Simulation summary

Formula & Space group & Case & Method & Remark & Result \\
\hline
tetragonal Cr2NiTe4 & #141 & - & DFT-PBEsol & - & electronic DOS in a window of about ±0.4 eV centered on the Fermi energy 0.590 states/eV per atom; spin polarisation in the vicinity of the Fermi level 20.77 %; largest atomic spin magnetic moment 2.841 μB \\
tetragonal Ga4AuPd3Sr2 & #115 & Al dopant on a Ga site (site 1 of 3), 1 out of 16 & HSE03 & - & electronic DOS in a window of about ±0.4 eV centered on the Fermi energy 0.447 states/eV per atom \\
cubic ThMg2 & #227 & K dopant on a Th site, 1 out of 8 & DFT-PBEsol & - & electronic DOS in a window of about ±0.4 eV centered on the Fermi energy 0.976 states/eV per atom \\
cubic CuSbF6 & #225 & Nb dopant on a Sb site, 1 out of 4 & DFT-r2SCAN & doubtful: the cells may differ in a second way, such as a distortion that only some of them made, so their differences needn't come from the stated change & electronic DOS in a window of about ±0.4 eV centered on the Fermi energy 0.276 states/eV per atom \\
hexagonal Zr2Hf3Sc & #189 & neutral antisite Zr on the Sc sublattice, simulation box of 48 atoms & DFT-PBEsol & - & electronic DOS in a window of about ±0.4 eV centered on the Fermi energy 0.902 states/eV per atom \\
D022 Pd3Ta & - & Ti dopant on a Ta site, 1 out of 9 & DFT-r2SCAN & - & electronic DOS in a window of about ±0.4 eV centered on the Fermi energy 0.374 states/eV per atom \\
monoclinic GeSiC3 & #8 & neutral missing Ge atom (site 2 of 2), simulation box of 50 atoms & DFT-r2SCAN & - & electronic DOS in a window of about ±0.4 eV centered on the Fermi energy 0.117 states/eV per atom \\
hexagonal Au2Nb & #191 & Pd dopant on a Nb site, 1 out of 9 & DFT-r2SCAN & - & electronic DOS in a window of about ±0.4 eV centered on the Fermi energy 0.421 states/eV per atom \\
beta′-Cu4Ti & - & Mo dopant on a Ti site, 1 out of 6 & DFT-r2SCAN & - & electronic DOS in a window of about ±0.4 eV centered on the Fermi energy 0.562 states/eV per atom \\
orthorhombic Cu6Au5Ni & #65 & neutral missing Au atom (site 3 of 3), simulation box of 36 atoms & HISS & - & electronic DOS in a window of about ±0.4 eV centered on the Fermi energy 0.210 states/eV per atom \\
LaCuO3 & R-3c & Sc substituting for La, 1 in 8 & r²SCAN+SOC & - & electronic DOS in a window of about ±0.4 eV centered on the Fermi energy 0.256 states/eV per atom \\
cubic In15TaPd16 & #225 & - & SOGGA & - & electronic DOS in a window of about ±0.4 eV centered on the Fermi energy 0.436 states/eV per atom \\
tetragonal ZnSr4 & #139 & Li dopant on a Zn site, 1 out of 5 & DFT-PBEsol & - & electronic DOS in a window of about ±0.4 eV centered on the Fermi energy 1.120 states/eV per atom \\
cubic InTe & #225 & - & rMS-RPBEl & doubtful & electronic DOS in a window of about ±0.4 eV centered on the Fermi energy 0.497 states/eV per atom \\
trigonal MoHf3C2Si2 & #156 & - & SOGGA & - & electronic DOS in a window of about ±0.4 eV centered on the Fermi energy 0.304 states/eV per atom \\
tetragonal MnMoTa2 & #123 & Nb dopant on a Ta site, 1 out of 16 & DFT-PBEsol & - & electronic DOS in a window of about ±0.4 eV centered on the Fermi energy 0.639 states/eV per atom \\
Sr3Pt & P312 & Au substituting for Pt, 1 in 6 & HSEsol+SOC & - & electronic DOS in a window of about ±0.4 eV centered on the Fermi energy 0.556 states/eV per atom \\
Mo2Cr3Fe & R-3m & - & DFT-PBEsol & - & electronic DOS in a window of about ±0.4 eV centered on the Fermi energy 1.355 states/eV per atom \\
tetragonal ZnPd5Nb & #123 & Al dopant on a Zn site, 1 out of 4 & DFT-PBEsol & - & electronic DOS in a window of about ±0.4 eV centered on the Fermi energy 0.221 states/eV per atom \\
Y2GaTe & C2/c & Al substituting for Ga, 1 in 10 & DFT-PBEsol & - & electronic DOS in a window of about ±0.4 eV centered on the Fermi energy 0.603 states/eV per atom \\
Ti3Se4 & P63/m & C substituting for Se (6-fold site), 1 in 16 & DFT-r2SCAN & doubtful: the average over energy may be far from the value at the Fermi level itself, and can even change the other way & electronic DOS in a window of about ±0.4 eV centered on the Fermi energy 0.600 states/eV per atom \\
monoclinic Cu3Au2Pt & #12 & neutral missing Cu atom (next to 6 Au, 4 Cu and 2 Pt), simulation box of 36 atoms & DFT-PBEsol & - & electronic DOS in a window of about ±0.4 eV centered on the Fermi energy 0.330 states/eV per atom \\
monoclinic Ta2BaNaO6 & #12 & - & DFT-r2SCAN & - & electronic DOS in a window of about ±0.4 eV centered on the Fermi energy 0.172 states/eV per atom \\
tetragonal Ga2W5Nb & #115 & - & DFT-r2SCAN & - & electronic DOS in a window of about ±0.4 eV centered on the Fermi energy 0.310 states/eV per atom; ΔE_mix vs. Pm-3n W3Ga and Pm-3n Nb3Ga -30.27 meV/atom \\
trigonal Ni9PtCo2 & #164 & - & DFT-PBEsol & - & electronic DOS in a window of about ±0.4 eV centered on the Fermi energy 1.376 states/eV per atom; spin polarisation in the vicinity of the Fermi level -65.91 %; Hill-averaged shear modulus G_H 108.0 GPa; E_Hill 281.2 GPa; highest zone-center phonon frequency of the computed cell 305.9 1/cm; largest atomic spin magnetic moment 1.814 μB \\
tetragonal IrTi3O & #140 & - & DFT (LDA) & - & electronic DOS in a window of about ±0.4 eV centered on the Fermi energy 0.842 states/eV per atom \\
tetragonal Ni4Pt & #87 & - & HSE12 & doubtful: the cells may be in different spin or electronic states, so their differences needn't come from the stated change & electronic DOS in a window of about ±0.4 eV centered on the Fermi energy 0.283 states/eV per atom; spin polarisation in the vicinity of the Fermi level -36.16 %; largest atomic spin magnetic moment 1.118 μB \\
tetragonal Mo4CP & #97 & - & AM05 & - & electronic DOS in a window of about ±0.4 eV centered on the Fermi energy 0.685 states/eV per atom \\
monoclinic Ag2CuO & #12 & - & vdW-DF-cx & - & electronic DOS in a window of about ±0.4 eV centered on the Fermi energy 0.303 states/eV per atom \\
tetragonal PbZr2O2 & #139 & Hf dopant on a Zr site, with 25% hafnium & WC & - & electronic DOS in a window of about ±0.4 eV centered on the Fermi energy 0.451 states/eV per atom \\
H-phase AlTi2C & - & Ca dopant on a Ti site, 1 out of 16 & DFT-r2SCAN & - & electronic DOS in a window of about ±0.4 eV centered on the Fermi energy 0.435 states/eV per atom \\
tetragonal Sn2AgPd9 & #123 & neutral C interstitial, simulation box of 24 atoms & DFT (LDA) & - & electronic DOS in a window of about ±0.4 eV centered on the Fermi energy 0.546 states/eV per atom \\